Computed values

| formula | symmetry | system | method | remark | surface energy γ [J m-2] |
|---|---|---|---|---|---|
| orthorhombic SrCuZn₃ | Cmcm, #63 | (100) slab, 12.0 Å thick film | HSEsol | doubtful: it includes the strain energy of another functional's geometry | 0.89 |